crystal; space group; method; remark; result
ordered VW₀.₅Mo₀.₅; Fm-3m, no. 225; G0W0 from r2SCAN; -; "hot-electron lifetime at 2 eV (G0W0) 12.2 fs; hot-electron inelastic mean free path at 2 eV calculated with G0W0 6.2 nm; hot-electron inelastic mean free path at 5 eV calculated with G0W0 0.9 nm; inelastic lifetime τ of 2 eV holes in the G0W0 approximation 4.4 fs; hole IMFP at 2 eV (G0W0) 1.6 nm"
La₄SiO₂; R-3m, no. 166; r2SCAN+rVV10; the magnetic order is undecided; "highest magnetic moment on any atom 0.09 μB; magnetic polarization J 0.07 T; abs(P(E_F)) 3 %"